Calculated properties

According to transition-state theory on r²SCAN+rVV10, MoCl5 adsorbed on a full inhibitor layer of (dimethylamino)dimethyl(3,3,3-trifluoropropyl)silane (bound by SiMe2(C2H4CF3)(NMe2) → SiC6H13NF3* + CH3*; 1.3 per nm²) on clean W(110) (A = 1.48 nm² per cell) (remark: not checked against measurements; the inhibitors move aside, over an unknown barrier; with estimated vibrations) has a Arrhenius activation energy of molecular desorption (400 °C) of 5.85 eV, a log10 of the prefactor of molecular desorption in s⁻¹ (400 °C) of 18.7, a log10 of the rate constant of molecular desorption in s⁻¹ (250 °C) of -37.7, a log10 of the rate constant of molecular desorption in s⁻¹ (400 °C) of -25.1 and a log10 of the rate constant of molecular desorption in s⁻¹ (550 °C) of -17.2.